Simulation summary

compound, space group, system, method, remark, surface formation energy [J m⁻²], expt.
hexagonal WSi2, #180, "(0001) surface plane, film thickness 4.4 Å", DFT-r2SCAN, -, 2.20, -
RuRh, #187, "(11-20) surface plane, film thickness 5.4 Å", RPBE, doubtful: it includes the strain energy of another functional's geometry, 2.64, -
Ti2InC, P63/mmc, "(11-20) surface, 6.2 Å film", PET-OMAD-S (machine-learned potential), -, 2.33, -
RuCo, #166, "(11-20) surface plane, film thickness 6.5 Å", SevenNet-0 (machine-learned potential), not the ground state, 2.87, -
A-type La2O3, -, "(001) surface plane, film thickness 18.1 Å", SevenNet-l3i5 (machine-learned potential), -, 0.63, -
InSb, -, "(110) surface plane, film thickness 14.1 Å", PET-OMAD-S (machine-learned potential), -, 0.42, -
InSe, #58, "(010) surface plane, film thickness 11.1 Å", DFT (LDA), -, 0.62, -
FeCo2NiB2, #42, "(110) surface plane, film thickness 5.4 Å", DFT-PBEsol, -, 2.84, -
LaY, #187, "(11-20) surface plane, film thickness 10.9 Å", DFT-PBEsol, -, 0.96, -
FeB-type HfSi, Pnma, "(100) surface, 13.6 Å film", DFT-PBEsol, -, 2.72, -
theta-Al2O3, -, "(110) surface plane, film thickness 8.6 Å", DFT-PBE, -, 1.79, Al2O3 (phase not stated): mean surface energy = 0.905 J/m² (face)
ordered In0.6Ga0.4As, #119, "(100) surface plane, film thickness 8.5 Å", LAK, doubtful: it includes the strain energy of another functional's geometry, 0.60, -